DFT (PBEsol) run on trigonal Si2GeC [#156] finished: volume = 15.3 Å³ per atom
DFT (PBE) run on WMoO4 [Cmmm] finished: volume = 11.2 Å³ per atom
MACE-MPA-0 (machine-learned potential) run on SnGe [R-3m] finished: volume = 28.9 Å³ per atom
PET-MAD-S 1.6 (machine-learned potential) run on orthorhombic ordered Zr0.5Ti0.5Si2 [#22] finished: volume = 15.3 Å³ per atom
DFT (r2SCAN) run on cubic ordered Al0.75In0.25 [#221] finished: volume = 18.5 Å³ per atom
MACE-MPA-0 (machine-learned potential) run on monoclinic Ga2ScAl3B2N8 [#8] finished: volume = 9.9 Å³ per atom
PET-OMat-S (machine-learned potential) run on CdMg3S2Se2 [Cmm2] finished: volume = 25.7 Å³ per atom
DFT (PBE) run on Cu3Au-type PtCu3 finished: volume = 12.9 Å³ per atom